Compound & Case & Theory & Remark & q of the most stable charge state [e] \\
\hline
Rh_i in amorphous Si4O5N2 & EF = Eg/2 above the VBM & PBEsol on r2SCAN geometries & not checked against measurements; a learned potential made the glass; no lower charge was tried & -1 \\